Calculated properties

Crystal & Symmetry & observed & Method & Enthalpy of formation [eV per atom] \\
\hline
BaIBr & P4/nmm, No. 129 & - & DFT (r2SCAN) & -2.33 \\
OsO2F & Imma & - & r²SCAN+rVV10 & -1.28 \\
LiPd2Si & Fm-3m & - & DFT (r2SCAN) & -0.68 \\
Li$_2$CaTeI$_2$ & R3m, No. 160 & - & r²SCAN+rVV10 & -1.52 \\
NaSmSe$_2$ & R3m, No. 160 & - & r²SCAN+rVV10 & -1.93 \\
Li3La & Cmcm & - & DFT (r2SCAN) & 0.09 \\
Sr$_3$Ga$_2$TiO$_8$ & P2$_1$, No. 4 & - & DFT (r2SCAN) & -2.89 \\
δ-Pd$_2$Al$_3$ & - & - & optB86b-vdW & -0.77 \\
K$_2$PdBrF$_3$ & Amm2, No. 38 & - & DFT (r2SCAN) & -2.12 \\
RbGaBr3 & R-3 & - & r²SCAN+rVV10 & -1.36 \\
K$_2$Hf$_2$P$_3$F & R$\bar{3}$m, No. 166 & - & DFT (r2SCAN) & -1.57 \\
Zn$_2$SeIBr & P4$_2$mc, No. 105 & - & HSE06+D3 & -0.83 \\
LuSe$_2$S & Cmcm, No. 63 & - & vdW-DF3-opt2 & -1.28 \\
CuNiCo$_2$O$_4$ & P2/m, No. 10 & - & r²SCAN+U & -1.09 \\
kotulskite (PdTe) & - & formation enthalpy -39 kJ/mol (298 K) & DFT (r2SCAN) & -0.35 \\
Ca2CuZn2P3 & P63/mmc & - & DFT (r2SCAN) & -0.91 \\